Calculated properties

crystal  case  functional  remark  ΔE_seg (bulk Mo substitutional reference, negative = exothermic segregation) [eV]
lithium at the Σ5 (310)[001] symmetric tilt grain boundary in bcc molybdenum  most stable interstitial site, solute coverage of 1 atom per 0.78 nm²  r2SCAN  this method missed its lab check  0.25